Simulation summary

CoRh₃Ir₄ in C2/m, #12 by DFT (r2SCAN) -> 3d-projected local density of states at the Fermi level per eV per cobalt atom 0.99, 4d-projected local density of states at the Fermi level per eV per rhodium atom 0.99, 5d-projected local density of states at the Fermi level per eV per iridium atom 0.92
Ta₂NiRh in I4/mmm, #139 by DFT (r2SCAN) -> 5d-projected local density of states at the Fermi level per eV per tantalum atom 0.81, 3d-projected local density of states at the Fermi level per eV per nickel atom 0.43, 4d-projected local density of states at the Fermi level per eV per rhodium atom 0.47